DFT results

formula  space group  theory  result
Sn4PtY2  Amm2  DFT-r2SCAN  density of states at the Fermi level with spin-orbit coupling 0.29 per eV per atom
In4Se3  Pnnm  r²SCAN+rVV10  C44 28.1 GPa; C55 17.4 GPa; C66 18.7 GPa